Computed values

niobium iridium silicide (NbIrSi) (space group F-43m), (111) face
functional: r²SCAN
remark: may be polar
surface energy: 2.25 J/m²

terbium silver antimonide (Tb5Ag2Sb) (space group I4/mcm), (001) face
functional: r2SCAN+rVV10
surface energy: 1.13 J/m²

Sr7Sn23Sb2O32 (space group P1), (2-10) surface
functional: r²SCAN
surface energy: 0.41 J/m²

PtTlSb (space group F-43m), (210) surface
functional: r2SCAN+rVV10
remark: perhaps lowered by a distortion
surface energy: 0.56 J/m²

ThGe2 (space group Cmcm), (130) surface
functional: r²SCAN
surface energy: 0.98 J/m²

sodium tin phosphide (NaSnP) (space group P6_3mc), (10-13) face
functional: r²SCAN
remark: may be polar
surface energy: 0.64 J/m²

(201)-oriented Ba2AlSbS2 surface (space group Pnma)
functional: r²SCAN
surface energy: 0.58 J/m²

calcium bismuth oxide (CaBi2O6) (space group P-31m), (0001) face
functional: r²SCAN
surface energy: 0.72 J/m²

Ni2PtN (space group Cmcm), (041) surface, no spin
functional: GGA-PBEsol
surface energy: 0.86 J/m²

Ti5Os8Sn3 intermetallic (space group Pm-3m), (211) face
functional: r2SCAN+rVV10
surface energy: 3.18 J/m²

(211)-oriented TlLaCu6Al8O24 surface (space group Pm-3)
functional: r²SCAN
remark: may be polar
surface energy: 1.74 J/m²

indium gallium rhenium nitride (In7Ga16ReN24) (space group Pm), (101) face
functional: r²SCAN
surface energy: 1.53 J/m²

(001)-oriented barium digermanide surface (space group Pnma)
functional: r²SCAN
surface energy: 0.45 J/m²

Zn2OH(OH) (space group Pmn2_1), (010) face
functional: r²SCAN
surface energy: 0.51 J/m²

beta-Cu2V2O7 (space group C2/c), (011) surface
functional: r2SCAN+U+rVV10
surface energy: 0.68 J/m²

(100)-oriented KCu2H3P2O8F2 surface (space group C2/m)
functional: r²SCAN
surface energy: 0.48 J/m²

barium tantalum gallium arsenide (Ba2TaGaAs4) (space group I-4), (310) face
functional: r²SCAN
surface energy: 0.50 J/m²

cesium sodium lead bromide (Cs6NaPb5Br18) (space group P-1), (011) face
functional: r2SCAN+rVV10
surface energy: 0.24 J/m²

Cs12Ag5BiCuV5Te24 (space group P1), (012) surface
functional: r2SCAN+rVV10
remark: perhaps lowered by a distortion
surface energy: 0.22 J/m²

titanium copper zinc silicide (Ti2CuZnSi2) (space group Pmn2_1), (120) face
functional: r²SCAN
surface energy: 1.52 J/m²

magnesium zinc fluoride (Mg3Zn7F20) (space group P2/m), (001) face
functional: r²SCAN
surface energy: 0.65 J/m²

tungsten germanide (W5Ge3) (space group I4/mcm), (100) face
functional: r²SCAN
surface energy: 1.49 J/m²

lead palladium titanium oxide (Pb7PdTi16O40) (space group Amm2), (011) face
functional: r²SCAN
surface energy: 0.54 J/m²

copper nickel silicide (Cu2NiSi) (space group I-4m2), (213) face, without spin polarization
functional: r²SCAN
surface energy: 1.64 J/m²

(11-1)-oriented NiPtGeSi surface (space group P2_1/m), without spin polarization
functional: r²SCAN
surface energy: 1.29 J/m²

ZrWMo (space group Imma), (121) surface
functional: GGA-PBEsol
surface energy: 3.00 J/m²

rhodium germanide (Rh5Ge3) (space group Pbam), (101) face
functional: r²SCAN
surface energy: 1.75 J/m²

magnesium cadmium telluride (Mg3CdTe4) (space group P-4m2), (100) face
functional: r²SCAN
surface energy: 0.36 J/m²

Na12Nb4O15(O2) (space group P1), (40-1) face
functional: r²SCAN
remark: may be polar
surface energy: 0.80 J/m²

Hf3ZrO6 (space group Cmm2), (110) surface
functional: r²SCAN
surface energy: 1.85 J/m²

CuV2O6 (space group Pbcn), (010) surface
functional: r2SCAN+U+rVV10
surface energy: 0.73 J/m²

indium tungsten nitride (In18WN20) (space group Pmn2_1), (130) face
functional: r²SCAN
surface energy: 1.37 J/m²